Calculated properties

When CaRu₂O₅ (P4₂/mnm, tetragonal) is calculated with r2SCAN, the density is 5.69 g/cc, the energy relative to the most stable decomposition products is 70 meV atom⁻¹ and the E_coh is 5.28 eV per atom.
When BiAlO₃ (Cc, monoclinic) is calculated with r2SCAN, the density is 6.29 g/cc, the energy relative to the most stable decomposition products is 54 meV atom⁻¹ and the E_coh is 5.13 eV per atom. When BiAlO3 (perovskite, R3c) is measured, the density is 8.201 g/cm³ (from unit-cell volume).
We ran r2SCAN+U on MnTi₂GeO₆ (R3, rhombohedral) and found that its density is 4.70 g/cc and its energy relative to the most stable decomposition products is 158 meV atom⁻¹.
We ran r2SCAN on Mn₂Fe₂Co (R3m, rhombohedral) and found that its density is 7.73 g/cc, its energy relative to the most stable decomposition products is 170 meV atom⁻¹, its E_coh is 4.07 eV per atom and its electronic DOS g(E_F) is 0.68 per eV per atom.
We ran r2SCAN on NiBeSi (Cmce, orthorhombic) and found that its density is 4.73 g/cc, its energy relative to the most stable decomposition products is 133 meV atom⁻¹, its E_coh is 4.64 eV per atom and its electronic DOS g(E_F) is 0.13 per eV per atom.
When Al₂ZrN₃ (Cmc2₁, orthorhombic) is calculated with r2SCAN, the density is 4.44 g/cc, the energy relative to the most stable decomposition products is 274 meV atom⁻¹, the E_coh is 6.00 eV per atom and the electronic DOS g(E_F) is 0.22 per eV per atom.
We ran r2SCAN on MgMn₂N₂ (C2/m, monoclinic) and found that its density is 5.14 g/cc, its energy relative to the most stable decomposition products is -6 meV atom⁻¹, its E_coh is 4.25 eV per atom and its electronic DOS g(E_F) is 0.23 per eV per atom.
When ordered Sc₀.₂₅Ga₀.₇₅N (Cmc2₁, orthorhombic) is calculated with r2SCAN, the density is 5.56 g/cc, the energy relative to the most stable decomposition products is 64 meV atom⁻¹ and the E_coh is 4.93 eV per atom.
When K₂Ti₅Se₈ (Pm, monoclinic) is calculated with r2SCAN, the density is 4.74 g/cc, the energy relative to the most stable decomposition products is 69 meV atom⁻¹, the E_coh is 4.37 eV per atom and the electronic DOS g(E_F) is 0.36 per eV per atom.
When Sc₂Mo₃Mn₄Ga₃C₆ (P6̄2m, hexagonal) is calculated with r2SCAN, the density is 6.76 g/cc, the energy relative to the most stable decomposition products is 11 meV atom⁻¹, the E_coh is 5.43 eV per atom and the electronic DOS g(E_F) is 0.27 per eV per atom.
We ran r2SCAN on Rb₃NiO₂ (P4₁2₁2, tetragonal) and found that its density is 4.03 g/cc, its energy relative to the most stable decomposition products is -26 meV atom⁻¹ and its E_coh is 3.21 eV per atom.
We ran r2SCAN+U on La₂Cu₂O₅ (Pmmn, orthorhombic) and found that its density is 5.52 g/cc.
When PtTi₄N₃ (R3̄m, rhombohedral) is calculated with r2SCAN, the density is 8.05 g/cc, the energy relative to the most stable decomposition products is 48 meV atom⁻¹, the E_coh is 6.51 eV per atom and the electronic DOS g(E_F) is 0.40 per eV per atom.
When technetium(VI) oxide (Pm3̄m, cubic) is calculated with HSE06, the density is 4.77 g/cc and the energy relative to the most stable decomposition products is 119 meV atom⁻¹.
When La2CoSb3 (P21/m) is calculated with r2SCAN+rVV10, the density is 6.88 g/cc, the energy relative to the most stable decomposition products is 83 meV atom⁻¹, the E_coh is 4.60 eV per atom and the electronic DOS g(E_F) is 0.39 per eV per atom.
We ran r2SCAN on SrIn₂WTe₆ (P3̄m1, trigonal) and found that its density is 6.40 g/cc, its energy relative to the most stable decomposition products is 259 meV atom⁻¹, its E_coh is 3.24 eV per atom and its electronic DOS g(E_F) is 0.28 per eV per atom.